formula, case, functional, remark, result
intermediate of the gas-phase ligand exchange Rh(acac)(cod) + AlH3 → RhH(cod) + AlH2(acac), "singlet, with both the old and the new bonds; acac: acetylacetonate, cod: 1,5-cyclooctadiene", ωB97X-D3(BJ), -, Al–O separation for the bond created by the reaction 1.82 Å; MBO of the Al–O bond that forms in the reaction 0.72
intermediate of the gas-phase reaction Al(CH3CH(CH3)O)(CH3)2 + Si(OCH3)(OSiH3)3 → Al(CH3O)(CH3)2 + Si(OSiH3)3(OCH(CH3)2), "singlet, with both the old and the new bonds; second reactant: a molecular model of a methoxy group; surface modeled: silica", ωB97X-D3(BJ), -, Al-O bond length (bond that breaks during the reaction) 1.88 Å; Al-O MBO (bond broken on reaction) 0.55; Si-O bond length (bond that breaks during the reaction) 1.91 Å; Si-O MBO (bond broken on reaction) 0.63; Al–O separation for the bond created by the reaction 1.83 Å; MBO of the Al–O bond that forms in the reaction 0.66
aqueous [Al(H2O)5-OH2]³⁺, before any attack on the bond shown by the dash, B3LYP-D4/C-PCM, continuum solvation is poor at so high a charge, distance between the central Al and the leaving O 1.903 Å
transition state in the aqueous cleavage of the Al-O bond of Al(OH)2(H2O)-OAl(OH)2(H2O) (a cluster model of Al2O3) by HBr, "3 further explicit waters, etchant at 1 mol/L, its parts already together, direct path with no adduct; at this point: Al-Br forms and Al-O breaks", B3LYP-D4/C-PCM, -, distance between the central Al and the leaving O 2.860 Å; magnitude of the imaginary frequency ν‡ 80 cm^-1; length of the forming Al–Br bond 2.412 Å; attack angle relative to the bond to the leaving group 175 degrees
the product complex of the gas-phase ligand exchange Si(OCH3)4 + Al(CH3)3 → Si(CH3)(OCH3)3 + Al(CH3O)(CH3)2, singlet, ωB97X-D3(BJ), -, Al–O separation for the bond created by the reaction 1.75 Å; MBO of the Al–O bond that forms in the reaction 0.89
product complex of the gas-phase reaction Al(CH3CH(CH3)O)(CH3)2 + Si(OH)2(OSiH3)2 → Al(OSi(OH)(OSiH3)2)(CH3)2 + CH3CH(CH3)OH, singlet; second reactant: a molecular model of a geminal silanol; surface modeled: silica, ωB97X-D3(BJ), -, Al-O bond length (bond that breaks during the reaction) 1.96 Å; Al-O MBO (bond broken on reaction) 0.52; H-O bond length (bond that breaks during the reaction) 2.70 Å; H-O MBO (bond broken on reaction) 0.00; Al–O separation for the bond created by the reaction 1.77 Å; MBO of the Al–O bond that forms in the reaction 0.89
the gas-phase reaction Al(CH3CH(CH3)O)(CH3)2 + Si(CH3)(OSiH3)3 → Al(CH3)3 + Si(OSiH3)3(OCH(CH3)2), second reactant: a molecular model of a methyl; surface modeled: a low-k organosilicate, ωB97X-D3(BJ), -, "bond length r(Al–O) (reactant 1, reacting bond) 1.70 Å; Al–O Mayer bond order in the first reactant (reacting bond) 1.14; Hirshfeld atomic charge on aluminum in reactant 1 0.61 e; reacting Si-C bond distance in reactant 2 1.84 Å; Mayer bond order of the second reactant's reacting silicon–carbon bond 1.22; Hirshfeld charge of the reacting Si atom in the second reactant 0.57 e"
transition state in the aqueous cleavage of the Al-O bond of [Al(OH)(H2O)4-OH2]²⁺ by water, "3 further explicit waters, in pure water, water exchange; at this point: Al-O breaks", B3LYP-D4/C-PCM, continuum solvation is poor at so high a charge, distance between the central Al and the leaving O 2.917 Å; magnitude of the imaginary frequency ν‡ 83 cm^-1